vapor-phase ligand metathesis of WO2Cl2 with In(CH3)3 giving WO2(CH3)Cl and In(CH3)2Cl by ωB97X-D3(BJ) → ΔS_rxn at 298 K and 1 bar -2.1 J/(mol K), change in zero-point energy on reaction 2.7 kJ/mol
vapor-phase ligand metathesis of MoCl5 with In(CH3)3 giving Mo(CH3)Cl4 and In(CH3)2Cl by ωB97X-D3(BJ) → ΔS_rxn at 298 K and 1 bar -4.0 J/(mol K), change in zero-point energy on reaction 4.2 kJ/mol
gas-phase oxidative addition CuCp + HI → CuHCpI by ωB97X-D3(BJ) (remark: a species has a lower, rearranged form; a species is a high-lying triplet, not what would really form) → ΔS_rxn at 298 K and 1 bar -89.8 J/(mol K), change in zero-point energy on reaction -2.7 kJ/mol
BCl3 + GeH2 → BCl2GeH2Cl (insertion, gas phase) by ωB97X-D3(BJ) → ΔS_rxn at 298 K and 1 bar -139.4 J/(mol K), change in zero-point energy on reaction 14.1 kJ/mol
gas-phase proton-transfer reaction SiHF3 + H2 → SiH2F2 + HF by ωB97X-D3(BJ) → ΔS_rxn at 298 K and 1 bar 27.5 J/(mol K), change in zero-point energy on reaction 11.3 kJ/mol
the gas-phase protolysis SiHBr3 + H2 → SiH2Br2 + HBr by ωB97X-D3(BJ) → ΔS_rxn at 298 K and 1 bar 30.3 J/(mol K), change in zero-point energy on reaction 7.9 kJ/mol
abstraction reaction Ni(dmap)2 + OH -> Ni(CH3N(CH2)CH2CH(CH3)O)(dmap) + H2O (gas phase), dmap: 1-dimethylamino-2-propoxide by ωB97X-D3(BJ) (ωB97X-V for some structures) (remark: spin-contaminated) → ΔS_rxn at 298 K and 1 bar 32.7 J/(mol K), change in zero-point energy on reaction -6.4 kJ/mol
gas-phase proton-transfer reaction GeCl2I2 + HI → GeClI3 + HCl by ωB97X-D3(BJ) → ΔS_rxn at 298 K and 1 bar -7.6 J/(mol K), change in zero-point energy on reaction 1.8 kJ/mol